Simulation summary

- FeNiB<sub>2</sub> (space group Amm2, No. 38), -1.2% biaxial strain in the (001) plane: PBE longest distance from Fe to its first shell of neighbours 2.135 Å, strain normal to the (001) plane 0.956 %
- RuFeS4 (space group P2/m), +1.5% biaxial strain in the (010) plane: PBEsol longest distance from Fe to its first shell of neighbours 2.251 Å, strain normal to the (010) plane -0.943 %
- MnFePtNi (space group Pmmm, No. 47), +1% biaxial strain in the (100) plane: PBEsol (remark: not the ground state) longest distance from Fe to its first shell of neighbours 2.607 Å, strain normal to the (100) plane -1.116 %
- Na<sub>2</sub>FeO<sub>4</sub> (space group Cmcm, No. 63), -2.4% biaxial strain in the (001) plane: PBE longest distance from Fe to its first shell of neighbours 1.664 Å, strain normal to the (001) plane 1.774 %